Calculated properties

At the DFT-PBEsol level, Nb3MoSe8 in Pm shows a logarithmic average phonon frequency ω_log of 12.3 meV, a λ_L (clean limit) of 127 nm, a superconducting coherence length in the clean limit of 11 nm, a relative width of the superconducting gap distribution on the Fermi surface of 124 % and a product λ⟨ω²⟩ of EPC constant and mean square phonon frequency of 317 meV².
At the DFT-PBEsol level, MAX-phase Mo2GaC shows a logarithmic average phonon frequency ω_log of 21.9 meV, a λ_L (clean limit) of 49 nm, a superconducting coherence length in the clean limit of 61 nm, a relative width of the superconducting gap distribution on the Fermi surface of 55 % and a product λ⟨ω²⟩ of EPC constant and mean square phonon frequency of 762 meV².
At the DFT-r2SCAN level, hexagonal BaCuGa in P6_3/mmc (spin-orbit: if heavy) shows a logarithmic average phonon frequency ω_log of 7.5 meV, an intrinsic London penetration depth from r²SCAN, with any correction for spin-orbit coupling of 59 nm, a r2SCAN superconducting coherence length in the clean limit, including any spin-orbit correction of 181 nm, a relative width of the superconducting gap distribution on the Fermi surface in r2SCAN, with any spin-orbit coupling correction of 49 % and a λ_ep⟨(ħω)²⟩ in r²SCAN, including any correction for spin–orbit coupling of 77 meV².
According to DFT-PBEsol, shandite-type Rh3In2S2 has a logarithmic average phonon frequency ω_log of 14.7 meV, a λ_L (clean limit) of 79 nm, a superconducting coherence length in the clean limit of 554 nm and a product λ⟨ω²⟩ of EPC constant and mean square phonon frequency of 169 meV².
At the DFT-PBEsol level, ThGeSe in I4/mmm shows a logarithmic average phonon frequency ω_log of 9.9 meV, a λ_L (clean limit) of 59 nm, a superconducting coherence length in the clean limit of 1684 nm, a relative width of the superconducting gap distribution on the Fermi surface of 156 % and a product λ⟨ω²⟩ of EPC constant and mean square phonon frequency of 69 meV².
At the DFT-PBEsol level, CaNi5Si2 in Immm shows a logarithmic average phonon frequency ω_log of 19.4 meV and a product λ⟨ω²⟩ of EPC constant and mean square phonon frequency of 158 meV².
According to DFT-PBEsol, hexagonal LaMoGe3 in P6_3/mmc has a logarithmic average phonon frequency ω_log of 12.5 meV, a λ_L (clean limit) of 83 nm, a superconducting coherence length in the clean limit of 1329 nm and a product λ⟨ω²⟩ of EPC constant and mean square phonon frequency of 108 meV².
At the DFT-PBEsol level, rhombohedral Th2AsTe in R-3m shows a logarithmic average phonon frequency ω_log of 8.9 meV and a product λ⟨ω²⟩ of EPC constant and mean square phonon frequency of 46 meV².
According to DFT-PBEsol, Ca3Al2GeAs in Imm2 has a logarithmic average phonon frequency ω_log of 12.3 meV, a λ_L (clean limit) of 90 nm, a superconducting coherence length in the clean limit of 67 nm, a relative width of the superconducting gap distribution on the Fermi surface of 93 % and a product λ⟨ω²⟩ of EPC constant and mean square phonon frequency of 191 meV².
At the DFT-PBEsol level, tetragonal NaAu4In2 in I4/mcm shows a logarithmic average phonon frequency ω_log of 6.7 meV, a λ_L (clean limit) of 43 nm, a superconducting coherence length in the clean limit of 5019 nm and a product λ⟨ω²⟩ of EPC constant and mean square phonon frequency of 38 meV².
At the DFT-PBEsol level, Pt5Ge in C2/m shows a logarithmic average phonon frequency ω_log of 10.3 meV and a product λ⟨ω²⟩ of EPC constant and mean square phonon frequency of 51 meV².
At the DFT-PBEsol level, hexagonal MoRu3 in P6_3/mmc shows a logarithmic average phonon frequency ω_log of 21.4 meV, a λ_L (clean limit) of 41 nm, a superconducting coherence length in the clean limit of 74 nm, a relative width of the superconducting gap distribution on the Fermi surface of 46 % and a product λ⟨ω²⟩ of EPC constant and mean square phonon frequency of 324 meV².
According to DFT-PBEsol, orthorhombic WCoB in Pnma has a logarithmic average phonon frequency ω_log of 28.6 meV and a product λ⟨ω²⟩ of EPC constant and mean square phonon frequency of 156 meV².
At the DFT-PBEsol level, rock-salt ScSe shows a logarithmic average phonon frequency ω_log of 12.5 meV, a λ_L (clean limit) of 45 nm, a superconducting coherence length in the clean limit of 64 nm, a relative width of the superconducting gap distribution on the Fermi surface of 66 % and a product λ⟨ω²⟩ of EPC constant and mean square phonon frequency of 209 meV².
According to DFT-PBEsol, hexagonal BaIn5 in P6/mmm has a logarithmic average phonon frequency ω_log of 6.1 meV, a λ_L (clean limit) of 52 nm, a superconducting coherence length in the clean limit of 140 nm, a relative width of the superconducting gap distribution on the Fermi surface of 25 % and a product λ⟨ω²⟩ of EPC constant and mean square phonon frequency of 58 meV².
According to DFT-PBEsol, orthorhombic ordered ScSe0.75S0.25 in Cmmm has a logarithmic average phonon frequency ω_log of 17.1 meV, a λ_L (clean limit) of 63 nm, a superconducting coherence length in the clean limit of 501 nm, a relative width of the superconducting gap distribution on the Fermi surface of 75 % and a product λ⟨ω²⟩ of EPC constant and mean square phonon frequency of 191 meV².
At the DFT-PBEsol level, orthorhombic ZrGe2 in Cmcm shows a logarithmic average phonon frequency ω_log of 19.5 meV and a product λ⟨ω²⟩ of EPC constant and mean square phonon frequency of 142 meV².
At the DFT-PBEsol level, Zr2ZnIn3 in Cmmm shows a logarithmic average phonon frequency ω_log of 15.1 meV and a product λ⟨ω²⟩ of EPC constant and mean square phonon frequency of 81 meV².
At the DFT-PBEsol level, orthorhombic Y2NiGaGe5 in Amm2 shows a logarithmic average phonon frequency ω_log of 14.3 meV, a λ_L (clean limit) of 57 nm, a superconducting coherence length in the clean limit of 492 nm, a relative width of the superconducting gap distribution on the Fermi surface of 46 % and a product λ⟨ω²⟩ of EPC constant and mean square phonon frequency of 140 meV².
According to DFT-PBEsol, C54 TiGe2 in Fddd has a logarithmic average phonon frequency ω_log of 20.9 meV and a product λ⟨ω²⟩ of EPC constant and mean square phonon frequency of 154 meV².
At the DFT-PBEsol level, tetragonal Mg2TiIn4 in I4/mmm shows a logarithmic average phonon frequency ω_log of 11.1 meV and a product λ⟨ω²⟩ of EPC constant and mean square phonon frequency of 69 meV².
According to DFT-PBEsol, monoclinic Sc3Se2S2 in C2/m has a logarithmic average phonon frequency ω_log of 21.4 meV and a product λ⟨ω²⟩ of EPC constant and mean square phonon frequency of 172 meV².
At the DFT-PBEsol level, cubic LiNiBe4 in F-43m shows a logarithmic average phonon frequency ω_log of 41.0 meV, a λ_L (clean limit) of 44 nm, a superconducting coherence length in the clean limit of 170 nm, a relative width of the superconducting gap distribution on the Fermi surface of 24 % and a product λ⟨ω²⟩ of EPC constant and mean square phonon frequency of 1307 meV².
At the DFT-PBEsol level, hexagonal PrIr3B2 in P6/mmm shows a logarithmic average phonon frequency ω_log of 10.8 meV, a λ_L (clean limit) of 60 nm, a superconducting coherence length in the clean limit of 117 nm, a relative width of the superconducting gap distribution on the Fermi surface of 137 % and a product λ⟨ω²⟩ of EPC constant and mean square phonon frequency of 304 meV².